compound & case & theory & remark & result \\
\hline
Hf$_{0.5}$Zr$_{0.5}$O$_{2}$ (polar orthorhombic, No. 29) doped with Sc and W on 6.25% and 3.12% of the cation sites respectively & stress-free, one Zr$_{15}$Hf$_{14}$Sc$_{2}$WO$_{64}$ SQS, homogeneous ferroelectric reversal along the tetragonal-mediated path & DFT-LDA & the same calculation in r2SCAN+rVV10 missed its lab check; real films switch at far lower fields & intrinsic coercive field from the maximum slope of the switching path, forward 13.9 MV/cm; E$_{c}$,int from the path's maximum slope, backward direction 14.1 MV/cm \\
clean GaN(0001)-(2×2) surface with Ga adatoms & reaction AsH3(g) → AsH2* + H* (dissociative adsorption; AsH2 goes to the Ga rest atom and H to the Ga adatom) at an adatom and the nearest rest atom (bare Ga and bare Ga), 1.05 nm² simulation cell & r2SCAN+rVV10 & not checked against measurements & adsorption energy prior to reaction, negative for binding -1.09 eV; overall reaction energy, from the separated reactants to the product -1.82 eV \\